Task: estimate the r2SCAN on HSE06 geometries result for the scandium-silicon pair (Sc_Si–Si_C) in 4H-silicon carbide (4H polytype, charge 0, spin 1/2, on the quasi-cubic site of C and the quasi-cubic site of Si, about C3v symmetry, nucleus: C with 4 Si at 1.87 to 1.90 Å, 3.22 Å from the atom with the most spin, mean of 3 alike) (remark: in a test radical the isotropic part was over 25% off the all-electron value).
Answer: ¹³C Fermi contact term a 14.8 MHz and anisotropic ¹³C HFC A_aniso (A∥ = A_iso + 2A_aniso) 3.68 MHz